DFT results

splitting of SiH3OC(CH3)(CHC(CH3)(O))* on Rh(211) into co-product adsorbates acetylacetonate (acac*) and SiH3*, acac: acetylacetonate by harmonic transition-state theory on r2SCAN+rVV10//rev-vdW-DF2 (remark: the same calculation in rev-vdW-DF2 missed its lab check on barriers; the path may rise further; it probably has a faster way to split; only an estimate, as no saddle converged; the slab's lower magnetic state isn't used; further bonds break past the saddle) → log10 of the probability of reaction per surface impingement from the gas at 300 °C 0.0
reaction Ru(C6H6)(chd)* → Ru(cyclo[CCHCHCHCHCH])(chd)* + H* on Ru(0001) precovered with 7.5 H per nm², 1.59 nm² cell, chd: 1,3-cyclohexadiene by harmonic transition-state theory on RPBE//rev-vdW-DF2 (remark: any barrier to entering the layer is left out; may be too fast, as any rise to the separated fragments isn't counted) → log10 of the reactive sticking probability at 300 °C, assuming no blocking by the layer -12.2
reaction Mo(CH2CHCH2)Cp(CO)2* → Mo(CH2CHCH2)(CO)2* + (Cp)* on Mo(110) precovered with 1.7 CH2CHCH2 per nm², 1.75 nm² cell by harmonic transition-state theory on rev-vdW-DF2 (remark: this method missed its lab check on clean surfaces' barriers; a lower path may have been missed; only an estimate, as no saddle converged; may be too fast, as any rise to the separated fragments isn't counted; DFT didn't follow the whole path) → log10 of the reactive sticking probability at 300 °C, assuming no blocking by the layer 0.0
the reaction Al(CH3CH(CH2)CH3)3* → Al(CH3CH(CH2)CH3)2* + CH3CH(CH2)CH3* on Al-terminated θ-CuAl2(001) precovered with 1.6 CH3CH(CH2)CH3 per nm², 1.83 nm² cell by harmonic transition-state theory on RPBE//rev-vdW-DF2 (remark: counts from the reactant's rearranged layer; the top may be too high, as its layer is in a higher form than the reactant's; no saddle, as the path falls straight to the products; may be too fast, as any rise to the separated fragments isn't counted) → log10 of the reactive sticking probability at 300 °C, assuming no blocking by the layer -16.1